DFT results

Cs2Ti(BO3)2 [R-3m]; DFT-r2SCAN; electron density of states mass 2.5 m_e; effective density of conduction states at 300 K 9.9e+19 per cm³; distance to the next conduction band 0.43 eV; hole mass 1.7 m_e; hole density of states mass 3.4 m_e; effective density of valence states at 300 K 1.6e+20 per cm³